DD-RSH-CAM run on α-GeTe, Ti_i center finished: distance from the Ti atom to its nearest neighbour, Te (charge +2) = 2.78 Å, distance from the Ti atom to its nearest neighbour, Te (charge +1) = 2.74 Å, distance from the Ti atom to its nearest neighbour, Ge (charge 0) = 2.80 Å